DFT results

| Compound | Symmetry | Method | Result |
|---|---|---|---|
| Fe3Ta2Zr | P4/mmm | r2SCAN | bulk elastic modulus 181 GPa |
| HgCaRb2Br6 | P2_1/c | r²SCAN+rVV10 | Rb-site Vzz -1.15 ×10²¹ V/m²; asymmetry parameter η of the Rb EFG tensor 0.97; magnitude of e²qQ/h at the Rb site 3.72 MHz; highest pure quadrupole resonance frequency of rubidium 2.13 MHz; Ca-site Vzz 0.40 ×10²¹ V/m²; asymmetry parameter η of the Ca EFG tensor 0.76 |
| MgNiRh2N | P4/mmm | r2SCAN | free-carrier plasma frequency 3.80 eV; r.m.s. Fermi speed 3.36 ×10⁵ m/s; ρλ 12.1 ×10⁻¹⁶ Ω m²; minimum plasma energy ħω_p 3.70 eV; highest plasma frequency ωp in any direction 4.00 eV; figure of merit ρλ along the optimal transport axis 11.4 ×10⁻¹⁶ Ω m² |
| CuTi16S32 | R3m | r2SCAN | Cu 3d electron count per atom (filled states) 9.6; DOS-weighted average of E − EF over occupied Cu 3d states -2.41 eV; Ti 3d electron count per atom (filled states) 2.6; S 3p electron count per atom (filled states) 4.6; DOS-weighted average of E − EF over occupied S 3p states -3.29 eV |
| GaIn5Mg4 | P4/mmm | r2SCAN | average net Bader charge per Mg atom 1.42 e; average net Bader charge per In atom -1.11 e; average net Bader charge per Ga atom -0.11 e |
| Rb2ZrO3 | Cmcm | HSE06 | computed lowest direct bandgap 5.13 eV; computed band gap in the presence of spin-orbit coupling 5.09 eV |
| MgGeF4 | C2 | r²SCAN+rVV10 | hydrostatic pressure coefficient of the energy gap -149 meV/GPa; computed V(dE_g/dV) 4.14 eV; computed direct band gap deformation potential ∂Eg,dir/∂ln V 4.14 eV; modulus of hydrostatic compression 27.7 GPa |
| Sr3OS2 | C2/c | r2SCAN | minimum Sr–O interatomic distance 2.46 Å; minimum Sr–S interatomic distance 2.91 Å |